Compound	Symmetry	Theory	Superconducting transition temperature from isotropic Eliashberg theory [K]
tetragonal RuTa4P	P4/mcc	isotropic Eliashberg theory in PBEsol	14.9
tetragonal AgPd2H2	I4/mmm	isotropic Eliashberg theory in r2SCAN	0.0